First-principles data

Compound; Symmetry; System; Functional; Remark; Result
amorphous GaZnO_x (Ga/Zn = 1/1); -; "O atom (bonded to 2 Ga and 1 Zn; 3.95 Å from the defect) at interstitial H (charge -1; as a hydroxyl; nearest metals Zn at 2.4 Å, Ga at 2.5 Å, Ga at 2.6 Å, Zn at 2.7 Å and Ga at 3.0 Å)"; DFT-r2SCAN; "such values missed their lab check; a learned potential made the glass; metals trap two of the electrons; includes a lasting rearrangement of the glass"; "quadrupole coupling C_Q of ¹⁷O -5.59 MHz; field-gradient asymmetry η 0.43"
β-Si3N4(0001) with no adsorbed species; -; band of the symmetric C-H stretch of CH3 bonded to Si (one mode per cell) at the reacting site after the step SiMe3(NMe2) → SiMe3* + NMe2*, supercell cross-section 1.5 nm²; DFT-PBEsol; the product may have lower forms; mean length of the stretching bonds 1.104 Å
reaction MoCp2Cl2* → Mo(cyclo[CCHCHCHCH])CpCl2* + H* on Mo(110) precovered with 9.1 CO per nm²; -; cell cross-section 1.75 nm^2; optB88-vdW//rev-vdW-DF2; "the same calculation in rev-vdW-DF2 missed its lab check on clean surfaces' barriers; any barrier to entering the layer is left out"; energy of the transition state relative to the gas-phase reactant -0.93 eV
diffusion of the pair of substitutional S and a vacancy on Co sites in bulk CoSi2; -; -; RPBE; "the same calculation in r2SCAN missed its lab check; a path might leave an antisite behind"; migration barrier 2.10 eV
1L AlGaSe3 (α-In2Se3 prototype, bottom→top Se-Al-Se-Ga-Se); -; uniform P reversal, clamped lattice, polar form defined by the fourfold metal at the bottom; DFT-PBEsol; not checked against measurements; "switching barrier (from the polar form) 7.28 meV per 5-atom cell; switching barrier (back from the reversed form) 397.27 meV per 5-atom cell"
MgZnO2 (Pmc21) with F on 1.56% of the O sites (6.6×10²⁰ cm⁻³); -; ordered alloy, periodic array of neutral dopants, site beside 2 Mg and 2 Zn, at the undoped r2SCAN lattice, site symmetry m, no spin-orbit coupling; LAK on r2SCAN geometries; "not checked against measurements; another form is close in energy, and other methods may prefer it"; Fermi level above the conduction band edge (undoped host with as many electrons in jellium) 0.741 eV
rhombohedral LaAlO3; R-3c, No. 167; Ca_La center, ground-state structure at each charge state q; DFT-r2SCAN; "rough, as the host's stress is far from linear; not checked against measurements"; "relaxation volume (charge -1, Fermi level at the valence band top) -2.2 Å³; relaxation volume (charge -1, Fermi level at the conduction band bottom) -1.2 Å³; slope of the formation energy with tensile biaxial strain in the (001) plane (charge -1, Fermi level at the valence band top) 47 meV/%; slope of the formation energy with tensile strain under uniaxial stress along [100] (charge -1, Fermi level at the valence band top) 11 meV/%"
reaction Rh(MeCp)* + H* → Rh* + MeCpH* on Rh(100); -; MeCpH: 1-methylcyclopentadiene; harmonic transition-state theory on RPBE//rev-vdW-DF2; "a ligand is bound by another atom than usual; an adsorbate's ring lies on the surface, and has nearly left its metal; the saddle is only one stage's, and another may be higher; the barrier may be far too high, as the path may not begin at the reactant's lowest pose; DFT didn't follow the whole path"; "log10 of the forward rate constant in s⁻¹ (200 °C, per site at unit coverages) -1.0; log10 of the forward rate constant in s⁻¹ (300 °C, per site at unit coverages) 1.5; log10 of the forward rate constant in s⁻¹ (400 °C, per site at unit coverages) 3.2"
alpha-BeO; -; Sc_Be center; DFT-r2SCAN; the spin is unsure; "local moment on the Sc atom (charge -1, in its PAW sphere) 1.21 μB; local moment on the Sc atom (charge -2, in its PAW sphere) 0.61 μB"
hydroxylated α-quartz SiO2(0001) (9.7 geminal silanols/nm²); -; etch step (*O)2SiCl2 + HCl(g) + H2O(g) → (*O)SiCl3 + *OH + H2O(g) (HCl breaking the Si-O back bond, with H2O as the proton's relay), supercell cross-section 1.44 nm²; HSE06-D3(BJ)//r2SCAN+rVV10 with a CCSD(T) cluster correction; "r2SCAN+rVV10 missed its lab check on barriers; a lower path may exist"; "transition-state energy (relative to the separated reactants) 1.48 eV; reverse barrier (from the adsorbed products) 1.32 eV"
Si-C scission of Si(OH)3-C2H5 by HF2⁻ in water, modelling a low-k film before or after plasma exposure; -; explicit solvation +3 H2O, 1 M etchant, an alternative to the best path found, dissociative; ωB97M-V/C-PCM//B3LYP-D4; "this method missed its lab check; rough, as a constrained structure stands in for a saddle"; Gibbs energy barrier at 25 °C (largest rise from the reactants or any minimum reached first) 191.9 kJ/mol
C interstitial near the Al2O3/4H-SiC(0001) interface; -; 0.7 Å into the amorphous Al2O3 from interface 1, the Si face, (0001), of 4H-SiC against Al2O3, bonded to 1 C + 3 Si at charge +2, bonded to 4 Si at charge -2; DFT-HSE06; "one site in one model; shallow levels aren't counted; includes a wider rearrangement of the stack; the defect moves or rebonds away from this site; its depth differs with its charge"; "stable charge with the Fermi level at the VBM of 4H-SiC 2 e; stable charge with the Fermi level at the CBM of 4H-SiC -2 e"
decomposition of Ni(CH2CHCH2)2* to Ni(CH2CHCH2)* + CH2CHCH2* on Cl-covered Ni/Si-terminated NiSi(111) at 5.2 Cl/nm²; -; cell cross-section 1.16 nm^2; harmonic transition-state theory on optB88-vdW//rev-vdW-DF2; "the same calculation in rev-vdW-DF2 missed its lab check on clean surfaces' barriers; the layer rearranges into a higher form than its reference, and a lower one may exist; the search may have missed a lower arrangement of the layer; may be too fast, as any rise to the separated fragments isn't counted"; "log10 of the forward rate constant in s⁻¹ (200 °C) 12.1; log10 of the forward rate constant in s⁻¹ (300 °C) 12.3; log10 of the forward rate constant in s⁻¹ (400 °C) 12.4; log10 of the reaction probability per collision from the gas (300 °C, if the layer doesn't block it) 0.0"
amorphous GaZnO_x (Ga/Zn = 1/2); -; "Zn atom (neighbours O at 1.97 and 1.97 Å; H at 1.62 Å; nearest metal Ga at 2.74 Å; 1.22 Å from the defect) at an O vacancy holding one H (charge 0; as H on metal; the missing O was bonded to 1 Ga and 2 Zn; nearest metals Zn at 1.2 Å, Ga at 1.7 Å, Zn at 2.5 Å, Zn at 3.3 Å and Ga at 3.4 Å)"; HSE06 on r2SCAN geometries; "a learned potential made the glass; it may ionize in a larger cell; this form is never the stable one in HSE06"; "net s spin on the atom (in its PAW sphere) 0.012 electrons; net p spin on the atom (in its PAW sphere) 0.053 electrons; net d spin on the atom (in its PAW sphere) 0.015 electrons"
Si-Cl scission by HF2⁻ (aq., Si(SiH3)3-Cl cluster for post-halogen-etch Si); -; no further explicit waters, etchant at 1 mol/L, associative path; ωB97M-V/SMD//B3LYP-D4; "this method missed its lab check; with so few waters the separated reactants lie too high, so the etchant seems too reactive"; "Gibbs energy of the reactant complex relative to the separated reactants (25 °C) 24.2 kJ/mol; Gibbs energy of the intermediate relative to the separated reactants (adduct, 25 °C) -22.4 kJ/mol; Gibbs energy of the product complex relative to the separated reactants (25 °C) -36.2 kJ/mol"
HfSiO4 glass; -; reaction Hf-O + CH3OH → Hf-OCH3 + H-O of one molecule with one Hf-O bond, scissile bond of 1.87 Å chosen to give a low-energy product, attacked Hf center 6-fold coordinated by O, departing O 2-fold by Hf with a bond angle of 149°; r2SCAN+rVV10; "this method missed its lab check on reaction energies; a learned potential made the glass; other bonds change too; the search is unsure in glasses with a metal; the attacked bond doesn't fully break"; reaction energy (from the free gas and the empty glass, negative if favourable) -1.50 eV